TaMo2Sn (space group P4/nmm), NM calculation
functional: r2SCAN
ΔEf: 0.10 eV per atom

Ba2FeCu3As4 (space group P4_2/mcm)
functional: r2SCAN
max. atomic moment: 3.00 μ_B
magnetization: 0.19 T
Fermi-level spin polarization magnitude: 47 %
energy gain of the FM state over the most stable alternative spin configuration: 31 meV per magnetic atom

CaYGaGeO6 (space group P2_1)
functional: r2SCAN
high-frequency dielectric constant ε∞ (r2SCAN): 4.06

tetradymite-type Bi2TeSe2
functional: r2SCAN
net magnetization: 0.00 μB/atom

Sc4Fe3Co5 (space group P-6m2)
functional: r2SCAN
max. atomic moment: 2.59 μ_B
magnetization: 0.84 T
Fermi-level spin polarization magnitude: 49 %
energy gain of the FM state over the most stable alternative spin configuration: 82 meV per magnetic atom

Li2MnSnO4 (space group P4_1)
functional: r2SCAN+U
atomic volume: 10.5 A^3/atom

BaLaSiN3 (space group Cmce)
functional: DD-r2SCANH with spin-orbit coupling
calculated Eg: 2.83 eV

ordered Cd0.5Zn0.5F2 (space group I4_1/a)
functional: HSE06
calculated Eg: 5.88 eV

Rb2Sc12Ge3S12 (space group C2/m)
functional: r2SCAN
bulk modulus B0: 61 GPa

BaSr2Fe2O6 (space group I4/mmm)
functional: r2SCAN+U
net magnetization: 0.00 μB/atom

Sc2Ta3Hg2C4 (space group R-3m)
functional: r2SCAN
modulus of rigidity (G): 52 GPa
Young's modulus (Y): 142 GPa

Pd2GaSn3 (space group I-42d)
functional: r2SCAN
crystal density: 8.27 g/cc
E_hull (compound itself excluded from the hull): 34 meV atom⁻¹
atomization energy per atom: 3.82 eV per atom
electronic DOS g(EF): 0.33 per eV per atom